Calculated properties

Calculations on one impact of a neutral 25 eV Ar atom on GaN(0001), with three Cl for every four top Ga atoms (incident along the normal, aimed at a point 0.1 Å from the highest atom, which is Cl, on a line that passes 0.13 Å from Cl 2.1 Å above the top and 0.40 Å from Ga at the top, slab at 0 K, depths below the host's highest atom, negative above it) with r2SCAN molecular dynamics (remark: the total energy wasn't well conserved; one trajectory, not a mean) yield a kinetic energy of the slab (at 1.2 fs) of 0.00 eV, a kinetic energy of the slab (at 7.1 fs) of 0.00 eV, a kinetic energy of the slab (at 13 fs) of 0.01 eV, a kinetic energy of the slab (at 19.4 fs) of 0.72 eV, a kinetic energy of the slab (at 24.2 fs) of 4.75 eV and a kinetic energy of the slab (at 38.4 fs) of 15.60 eV.

Calculations on the reaction SiH3* → SiH2* + H* (decomposition of an adsorbed fragment; the group's H moves to a surface Al atom that is three or more bonds from its site, and its Si atom bonds to a surface N atom that is two bonds from its site) at two bonded surface atoms (Al-H and N-SiH3) on AlN(10-10), otherwise clean (1.23 nm² cell) with r2SCAN+rVV10 yield a length of the new H-Al bond in the product of 1.60 Å and a length of the new Si-N bond in the product of 1.82 Å.

With r2SCAN-D4/SMD//B3LYP-D4, we obtain for acid hydrolysis of the Al–O bond in the Al2O3 cluster model AlF2(H2O)-OAl(OH)2(H2O) by aqueous H3O⁺ (3 further explicit waters, etchant at 1 mol/L, hydrolysis) (remark: this method missed its lab check; the metal has fewer neighbors than in many solids, so may react far more easily than its film; the metal may hold too few waters; ωB97M-V's barriers on metals are below measured ones; forms with a further bridge, which can be much lower, were left out) a Gibbs energy barrier at 25 °C (largest rise from the reactants or any minimum reached first) of 39.7 kJ/mol and a log10 of the Eyring rate per bond in s⁻¹ (25 °C, 1 mol/L of etchant) of 5.8.

Calculations on the Zr_Si–Ga_Si pair in alpha-quartz SiO2 (P3221) (net spin 2 μB at charge +1 and 1 μB at charge 0, in a metastable form at charge 0) with r²SCAN (remark: it has rearranged away from the named sites; the same atoms are lower as another defect; one vibration describes it poorly; one charge would lose its carrier to a band; from an extrapolated curve; such values missed their lab check) yield a Huang Rhys factor (charge +1, from the geometry of charge 0) of 47.

With HSE, we obtain for C on Al's site next to Y on Al's site in alpha-Al2O3 (R-3c) (charge 0, spin 1/2, about C1 symmetry, nucleus: Al with 6 O at 1.78 to 2.18 Å, 3.16 Å from the atom with the most spin, mean of 2 alike) (remark: the sign means little, as η is near 1) a quadrupole coupling eQVzz/h of ²⁷Al of -8.43 MHz and a field-gradient asymmetry η of 0.93.

With r2SCAN+rVV10, we obtain for Ta(NtBu)(NEt2)3 adsorbed on bare TiN(111), ending in Ti (coverage 0.68 per nm², intact) (remark: the slab's magnetism is unchecked; the slab's magnetism is probably much exaggerated; at best metastable, as a reacted form is lower in r2SCAN+rVV10) a largest change in C-N bond length on adsorption of 0.049 Å.

With PBEsol on HSE06 geometries, we obtain for the Mg_In–Mg_In pair in c-In2O3 (charge -1, spin 1/2, on the In site with 6 O at a mean 2.18 Å and the In site with 6 O at a mean 2.19 Å, about C1 symmetry, nucleus: Mg with 6 O at 2.12 to 2.26 Å, part of the defect, 2.26 Å from the atom with the most spin) (remark: this charge is never the stable one) a quadrupole coupling eQVzz/h of ²⁵Mg of 5.07 MHz and a net spin on the atom (in its Voronoi cell) of -0.004 electrons.

With r2SCAN on HSE06 geometries, we obtain for the v_Si–Bi_Si pair in Si-I (charge 0, spin 1/2, about Cs symmetry, nucleus: Si with 3 Si at 2.34 to 2.35 Å, 3.85 Å from the atom with the most spin) (remark: the ground state is unsure; may be spin-contaminated; rough, as it's sensitive to the k-mesh; the isotropic part lacks core polarization) an isotropic ²⁹Si hyperfine coupling a of 240 MHz and an axial ²⁹Si hyperfine coupling b (A∥ = a + 2b) of 42.9 MHz.

With LAK on r2SCAN geometries, we obtain for an In atom (bonded to 6 O at 2.09 to 2.44 Å) in amorphous ternary oxide containing indium and zinc in a mole ratio of 1 to 5 (defect-free, quenched sample 6) (remark: such values missed their lab check, which had only other elements; a learned potential made the glass) a quadrupole coupling C_Q of ¹¹⁵In of 155 MHz.

With r2SCAN+rVV10, we obtain for the etch step (*C)3Si• + FNO(g) → (*C)3SiF + NO(g) (the dangling bond taking F from FNO) on (0001) face of 4H-SiC with one hydrogen atom bonded to every surface silicon atom (0.98 nm² cell) (remark: on the hexagonally stacked one of this polytype's two terraces) a highest occupied level of the slab (before the step, relative to vacuum) of -5.37 eV, a lowest unoccupied level of the slab (before the step, relative to vacuum) of -3.63 eV, a highest occupied level of the slab (after the step, with any gaseous product gone, relative to vacuum) of -6.32 eV and a lowest unoccupied level of the slab (after the step, with any gaseous product gone, relative to vacuum) of -3.50 eV.

With r2SCAN ΔSCF on HSE06 geometries, we obtain for an N atom (bonded to 2 Al at 1.76 to 1.83 Å and 1 Ga at 1.89 Å; 2.8 Å from the defect's centre; 1.2 Å into the Al0.25Ga0.75N from the interface at the N face (000-1) of Al0.25Ga0.75N) at an N vacancy (charge +3; 3.3 Å into the Al0.25Ga0.75N from the interface at the N face (000-1) of Al0.25Ga0.75N) in a stack of Si3N4/Al0.25Ga0.75N system (polar Al0.25Ga0.75N orientations) (remark: atoms' shifts narrowly missed their lab check; one small model of the interface; not converged with the cell's size) a core-level N 1s binding-energy shift (relative to the mean line inside the Al0.25Ga0.75N without the defect) of -0.13 eV.

With r²SCAN, we obtain for substitutional P on the W site in amorphous W36Si14N50 (mean over sites) (remark: not checked against measurements; a learned potential made the glass; the glass settled further at some sites) a substitution energy (against bulk P and bulk W) of 0.59 eV.

Calculations on a C atom (in C11H24N3Zr; bonded to H, 2 C and Zr) of reacted ZrCp(NMe2)3 (turned into C11H24N3Zr (with H from the slab, on Hf and O)) on hydroxylated m-HfO2(001) at a bridging OH coverage of 7.6 nm⁻² (coverage 0.95 per nm²) with r2SCAN+rVV10 (remark: other products may be lower) yield a bond length C-H of 1.09 Å, a shortest bond length C-C of 1.44 Å, a longest bond length C-C of 1.45 Å, a bond length C-Zr of 2.50 Å and a height above the adsorbate-free surface's top heavy atom of 1.5 Å.

Calculations on the reaction Ru(CH2CHCHCH2)(PhEt)* → Ru(PhEt)* + CH2CHCHCH2* on Ru(10-15) precovered with 5.9 O per nm² (1.69 nm² cell, PhEt: ethylbenzene) with rev-vdW-DF2 (remark: this method missed its lab check on clean surfaces' barriers; the layer rearranges into a higher form than its reference, and a lower one may exist; the search may have missed a lower arrangement of the layer) yield an activation barrier from the adsorbed reactant of 0.05 eV and an energy of the transition state relative to the gas-phase reactant of -2.90 eV.

With RPBE on r2SCAN geometries, we obtain for the Rh_N defect in WN (Pm-3m) (remark: not checked against measurements) a solution energy (against bulk Rh and N2) of 3.21 eV.

With r²SCAN, we obtain for an O atom (bonded to 2 Ga and 1 Zn; 3.75 Å from the defect) at an O vacancy holding one H (charge +1; as H on metal; the missing O was bonded to 4 Zn; nearest metals Zn at 2.0 Å, Zn at 2.0 Å, Zn at 2.9 Å, Zn at 2.9 Å and Zn at 3.3 Å) in amorphous InGaZnO_x (In/Ga/Zn molar ratio 1/3/6) (remark: not checked against measurements; a learned potential made the glass; without the cell's charged background, about 0.2 eV higher per unit of positive charge; with the core hole its sign may differ) an initial-state O 1s binding-energy shift (relative to its element's mean in the defect-free film) of 0.49 eV and an initial-state O 1s binding-energy shift (relative to the same atom without the defect) of 0.07 eV.

With r2SCAN-D4//ωB97X-D3(BJ), we obtain for gaseous MnMe(CO)4 (name: tetracarbonyl(methyl)manganese) (remark: not checked against measurements; this method's vertical and adiabatic electronic energies are in an impossible order, so at least one is poor) a vertical ionization energy of 8.69 eV.

With LC-ωPBE-D3(BJ)/SMD//B3LYP-D4 with no outer waters, we obtain for the aqueous conversion of [TeO2(H3SiO4)(OH)3]²⁻ (octahedral, singlet, ligand bound by 1 O, protonated at O ×3) to [TeO3(H3SiO4)(OH)]²⁻ (trigonal bipyramidal, singlet, ligand bound by 1 O, protonated at O ×3) (balanced by liquid water; ligand, in any protonation state: silicate) (remark: not checked against measurements) a standard Gibbs energy change at 25 °C of 9.3 kJ/mol.

With ωB97M-V/C-PCM//B3LYP-D4, we obtain for the wet-etch reaction in which aqueous F⁻ breaks the Si-Si bond of silicon modeled as a Si(SiH3)(OH)2-SiH3 cluster (no further explicit waters, etchant at 1 mol/L, associative path) (remark: this method missed its lab check; with so few waters the barrier may be far off) a Gibbs energy barrier at 25 °C (largest rise from the reactants or any minimum reached first) of 14.4 kJ/mol and a log10 of the Eyring rate per bond in s⁻¹ (25 °C, 1 mol/L of etchant) of 10.3.

With r2SCAN+rVV10, we obtain for antipolar orthorhombic (Pbca) HfO2 with Al on 12.5% of the cation sites and compensating vacancies on 3.12% of the O sites (clamped to the polar phase's (111) plane at -2% biaxial strain, in its own lowest orientation, one quasi-random Hf28Al4O62 cell) an effective coordination number of Al of 5.2, a mean bond length of Al of 1.922 Å, an effective coordination number of Hf of 6.6, a mean bond length of Hf of 2.113 Å, an effective coordination number of O of 3.3 and a mean bond length of O of 2.083 Å.

Calculations on an In atom (with a share of the trapped electrons; neighbours O at 2.07, 2.18, 2.28 and 2.38 Å; nearest metal Ga at 2.72 Å; 1.48 Å from the defect) at an O vacancy holding one H (charge -1; as H on metal; the missing O was bonded to 1 In and 3 Ga; nearest metals In at 1.5 Å, Ga at 1.7 Å, Ga at 2.1 Å, Ga at 2.7 Å and Ga at 3.0 Å) in amorphous ternary oxide containing indium and gallium in a mole ratio of 1 to 1 with r2SCAN ΔSCF (remark: not checked against measurements; a learned potential made the glass; metals trap two of the electrons, and in HSE06 such forms are almost never as stable as charge +1; includes a lasting rearrangement of the glass; without the cell's charged background, about 0.2 eV higher per unit of positive charge) yield a core-level In 3d binding-energy shift (relative to its element's mean in the defect-free film) of -0.62 eV.

Calculations on the reaction Ni(dmap)2* → Ni(CH3N(CH3)CHCH(CH3)O)(dmap)* + H* on Ni/Si-terminated NiSi(111) precovered with 3.9 I per nm² (1.54 nm² cell, dmap: 1-dimethylamino-2-propoxide) with RPBE//rev-vdW-DF2 (remark: the barrier may be far too high, as the path may not begin at the reactant's lowest pose; the layer rearranges into a higher form than its reference, and a lower one may exist) yield an activation barrier from the adsorbed reactant of 2.88 eV.

With rev-vdW-DF2, we obtain for the reaction NiCp(NO)* → Ni(cyclo[CCHCHCHCH])(NO)* + H* on Al/Ni-terminated NiAl(110) precovered with 4.3 C2H5 per nm² (0.94 nm² cell) (remark: this method missed its lab check on clean surfaces' barriers; the barrier may be too high, as the path starts above the reactants' lowest state; the layer rearranges into a higher form than its reference, and a lower one may exist) an energy of the transition state relative to the gas-phase reactant of 0.11 eV and an energy of the transition state less that on the clean surface, both relative to the gas of 0.68 eV.

With optB88-vdW//rev-vdW-DF2, we obtain for CH3C(CH3)CH3(ads) → CH3C(CH2)CH3(ads) + H(ads) on WSi2(112) (tetragonal, Si termination, N precoverage 7.2 nm⁻²) (1.24 nm² cell) (remark: the same calculation in rev-vdW-DF2 missed its lab check on clean surfaces' barriers; the surface itself rearranges) an activation barrier from the adsorbed reactant of 1.65 eV, a reverse activation barrier from the separately adsorbed products of 1.42 eV and an energy of the transition state less that on the clean surface, both relative to the gas of -0.27 eV.

With r2SCAN with semicore states, we obtain for an In atom (bonded to 5 O at 2.04 to 2.28 Å) in amorphous ternary oxide containing indium and zinc in a mole ratio of 1 to 2 (defect-free, quenched sample 5) (remark: such values missed their lab check, which had only other elements; a learned potential made the glass; the sign means little, as η is near 1) a quadrupole coupling C_Q of ¹¹⁵In of 305 MHz.

Calculations on Al(N(CH3)2)(acac) adsorbed on Al/Cu-terminated η2-CuAl(001) (axes b < c < a) (acac: acetylacetonate) with rev-vdW-DF2 yield a net Bader charge on the adsorbate of -1.33 e, a work function change on adsorption (one adsorbate per 1.48 nm²) of -0.71 eV and a highest harmonic wavenumber of the adsorbate of 3063 cm-1.

Calculations on the reaction Cl(g) → Cl(surface) on initially bare ZrN(100), after adsorbing 9.5 Cl per nm² (0.84 nm² cell) with rev-vdW-DF2//r2SCAN+rVV10 (remark: not checked against measurements) yield a mean reaction energy (from zero up to this coverage) of -4.03 eV.

Calculations on a freestanding 1.13 nm (110) film of CoSi2 (Fm-3m) (6 atomic layers, with 5 H atoms/nm² adsorbed in an ordered layer on the top face, 300 K, current along [1-10]) with RPBE on rescaled r2SCAN geometries (remark: not checked against measurements) yield a ballistic conductance per width of 9.67 G₀/nm, a ballistic conductance per cross-sectional area of 0.656 ×10¹⁵ S/m², a ratio to the bulk's ballistic conductance per area of 0.837, a ratio to the bulk's conductivity (at the same constant relaxation time) of 0.612 and a ratio to the clean film's ballistic conductance (along the same crystal direction) of 1.03.

Calculations on Mg on Hf's site next to interstitial H in HfZrO4 (Pc) (polar orthorhombic phase, Hf and Zr in alternate (001) planes, charge 0, spin 1/2, about C1 symmetry, nucleus: O with 2 Zr at 2.05 to 2.14 Å and 1 Hf at 2.15 Å, 2.78 Å from the atom with the most spin) with PBEsol on HSE06 geometries (remark: this charge is never the stable one) yield an isotropic ¹⁷O hyperfine coupling a of -3.96 MHz, an axial ¹⁷O hyperfine coupling b (A∥ = a + 2b) of -4.78 MHz, a quadrupole coupling eQVzz/h of ¹⁷O of 1.91 MHz and a net spin on the atom (in its Voronoi cell) of 0.028 electrons.

With r2SCAN ΔSCF on r2SCAN+rVV10 geometries, we obtain for a C atom (bonded to 3 H and N; one of 6 alike) of intact adsorbed ZrCp(NMe2)3 on bare, unpassivated amorphous InGaZnO4 (coverage 0.86 per nm²) (remark: not checked against measurements; one small patch, and a learned potential made the glass; at best metastable, as a reacted form is lower) a core-level C 1s binding-energy shift (relative to C bonded to 3 H and N in gaseous ZrCp(NMe2)3) of 0.22 eV and an initial-state part of the C 1s shift (relative to C bonded to 3 H and N in gaseous ZrCp(NMe2)3) of 1.28 eV.

Calculations on the etch step (*Ge)GeBr3 + HF(g) + H2O(g) → *GeH + GeBr3F(g) + H2O(g) (HF breaking the last Ge-Ge back bond, with H2O as the proton's relay) on H-covered Ge(111) with one adatom bound to each topmost Ge (1.25 nm² cell) with rev-vdW-DF2//r2SCAN+rVV10 (remark: r2SCAN+rVV10 missed its lab check on barriers; a lower path may exist) yield an activation barrier (from the adsorbed state) of 2.45 eV, a transition-state energy (relative to the separated reactants) of 1.62 eV and a reverse barrier (from the adsorbed products) of 1.47 eV.

Calculations on the Co_i defect in hexagonal La2O3 with r²SCAN (remark: a lower state may be missing) yield a local moment on the Co atom (charge +1, in its PAW sphere) of 1.91 μB and a local moment on the Co atom (charge -2, in its PAW sphere) of 0.03 μB.